Calculated properties

polar orthorhombic (Pca21) Hf0.75Zr0.25O2 with Sr on 3.12% of the cation sites and compensating vacancies on 1.56% of the O sites (stress-free, one quasi-random Hf23Zr8SrO63 cell) was studied in r2SCAN+rVV10, where its average bond length lav of Sr equals 2.436 Å.

Within r2SCAN+rVV10, Ruddlesden-Popper Sr4Ti3O10 with 2 Hf for Ti in 2 formula units (lowest arrangement found, stress-free, space group P21/c) (remark: not checked against measurements; the Ruddlesden-Popper cell can't hold tilts that may lower it; its symmetry isn't settled) is found to have a mean distance between strontium and its coordinating neighbours of 2.695 Å, a min. Sr bond length of 2.464 Å, an ECN of Sr of 9.4, a maximum Sr displacement from the ideal position of 0.14 Å, a mean distance between titanium and its coordinating neighbours of 1.964 Å and a min. Ti bond length of 1.936 Å.